Ba<sub>2</sub>Mg<sub>3</sub> [No. 43] by r2SCAN meta-GGA → stiffness matrix element C<sub>44</sub> 3.1 GPa, stiffness matrix element C<sub>55</sub> 5.6 GPa, stiffness matrix element C<sub>66</sub> 12.1 GPa
Rb<sub>2</sub>KSbS<sub>4</sub> [No. 121] by r²SCAN+rVV10 → m<sub>e</sub>* 0.71 m₀